Computed values

GGA-PBEsol gives P incorporated on the O sublattice (P_O) (next to 3 Ga and 1 Ni) in inverse spinel Ga2NiO4 in Imma (site fraction 1/16) (remark: not the ground state) a net spin moment of the cell of 7 μB and a largest spin moment on one atom of 1.566 μB.
r²SCAN gives Lu incorporated on the Ti sublattice (Lu_Ti) in antiferrodistortive TiSrO3 (site fraction 1/8) (remark: doubtful: the moment doesn't fit the electron count, so bands are partly filled on this k-mesh) a net spin moment of the cell of 0.832 μB and a largest spin moment on one atom of 0.051 μB.
r²SCAN gives Se incorporated on the O sublattice (Se_O) in SbFeO2F2 in C2/c (site fraction 1/12) a net spin moment of the cell of 0.000 μB and a largest spin moment on one atom of 4.088 μB.
r2SCAN+D3(BJ) predicts that Bi substituting for Si in SiS2 in P21/c (1 in 12) has a net spin moment of the cell of 1 μB and a largest spin moment on one atom of 0.214 μB.
rVV10 gives Br incorporated on the S sublattice (Br_S) (site 3 of 3) in ordered MoS1.5Se0.5 in P-6m2 (site fraction 1/18) (remark: doubtful: the moment doesn't fit the electron count, so bands are partly filled on this k-mesh) a net spin moment of the cell of 0.520 μB and a largest spin moment on one atom of 0.109 μB.
r²SCAN predicts that Mn substituting for Cu in W2CoPt4Cu in Pmmm (1 in 4) (remark: doubtful) has a net spin moment of the cell of 0.294 μB.
r²SCAN gives Ag incorporated on the Cd sublattice (Ag_Cd) (site 3 of 4) in ZnHgCd4Se6 in P3m1 (site fraction 1/16) (remark: doubtful: the moment doesn't fit the electron count, so bands are partly filled on this k-mesh) a net spin moment of the cell of 0.556 μB and a largest spin moment on one atom of 0.076 μB.
HSE predicts that Er substituting for In in delafossite CuInO2 in R-3m (1 in 7) has a net spin moment of the cell of 3 μB and a largest spin moment on one atom of 2.951 μB.
SCAN gives a neutral As monovacancy (V_As) (site 1 of 3) in Al5GaPAs5 in R3 (24-atom simulation cell) (remark: doubtful) a net spin moment of the cell of 1 μB.
r2SCAN+rVV10 predicts that Mg substituting for Bi in Bi2Fe4O9 in Pbam (1 in 4) (remark: not the ground state) has a net spin moment of the cell of 39 μB and a largest spin moment on one atom of 4.033 μB.
r²SCAN gives Pb incorporated on the Y sublattice (Pb_Y) in 2H-CuYO2 in P63/mmc (site fraction 1/8) (remark: doubtful) a net spin moment of the cell of 0.125 μB and a largest spin moment on one atom of 0.017 μB.
r²SCAN predicts that Cd incorporated on the Ga sublattice (Cd_Ga) in GaInBa2O5 in Ima2 (site fraction 1/4) (remark: doubtful: the moment doesn't fit the electron count, so bands are partly filled on this k-mesh) has a net spin moment of the cell of 0.779 μB and a largest spin moment on one atom of 0.140 μB.
r²SCAN predicts that Sb substituting for Te (site 4 of 5) in MgCd4Te5 in R3m (1 in 20) (remark: doubtful: the moment doesn't fit the electron count, so bands are partly filled on this k-mesh) has a net spin moment of the cell of 0.778 μB and a largest spin moment on one atom of 0.217 μB.
r²SCAN predicts that Os incorporated on the Fe sublattice (Os_Fe) (6-fold site) in Fe3O4 in I41/amd (site fraction 1/12) (remark: doubtful) has a net spin moment of the cell of 52 μB.
r²SCAN predicts that Sb incorporated on the S sublattice (Sb_S) (next to 2 Cr) in CrLaS3 in Pnma (site fraction 1/24) has a net spin moment of the cell of 24.9 μB and a largest spin moment on one atom of 3.062 μB.
LDA predicts that Sn incorporated on the Sb sublattice (Sn_Sb) in CdSb2O6 in P-31m (site fraction 1/6) has a net spin moment of the cell of 1 μB and a largest spin moment on one atom of 0.060 μB.
GGA-PBEsol predicts that a neutral Mo-on-Se antisite (site 2 of 2) in W3MoS4Se2Te2 in P3m1 (36-atom cell) (remark: doubtful: the moment doesn't fit the electron count, so bands are partly filled on this k-mesh) has a net spin moment of the cell of 1.724 μB and a largest spin moment on one atom of 1.697 μB.
r²SCAN predicts that Co substituting for Al in Ag2Al2Se3Te in C2 (25% Co) has a net spin moment of the cell of 2.026 μB and a largest spin moment on one atom of 2.187 μB.
r²SCAN predicts that Mn incorporated on the Cd sublattice (Mn_Cd) (next to 1 Se and 3 Te) in ordered Cd0.5Hg0.5Se0.25Te0.75 in Pm (site fraction 1/8) (remark: doubtful: the moment doesn't fit the electron count, so bands are partly filled on this k-mesh) has a net spin moment of the cell of 4.889 μB and a largest spin moment on one atom of 4.423 μB.
r2SCAN+rVV10 gives a neutral P monovacancy (V_P) in CrLaP2O8 in P-3 (36-atom simulation cell) a net spin moment of the cell of 4 μB and a largest spin moment on one atom of 1.234 μB.
GGA-PBEsol predicts that Sb incorporated on the Te sublattice (Sb_Te) (site 3 of 4) in Cd5MgS2Te4 in P3m1 (site fraction 1/12) (remark: doubtful: the moment doesn't fit the electron count, so bands are partly filled on this k-mesh) has a net spin moment of the cell of 0.522 μB and a largest spin moment on one atom of 0.113 μB.
r²SCAN gives Si incorporated on the Pt sublattice (Si_Pt) in CuAu-I-type MnPt (site fraction 1/16) a net spin moment of the cell of 0.004 μB.
r²SCAN predicts that Ir incorporated on the Al sublattice (Ir_Al) in AlAs (site fraction 1/27) (remark: doubtful) has a net spin moment of the cell of 0.250 μB and a largest spin moment on one atom of 0.096 μB.
r²SCAN predicts that a neutral N monovacancy (V_N) (next to 3 Al and 1 In) in ordered In0.5Al0.5N in P3m1 (36-atom simulation cell) (remark: doubtful) has a net spin moment of the cell of 0.481 μB and a largest spin moment on one atom of 0.016 μB.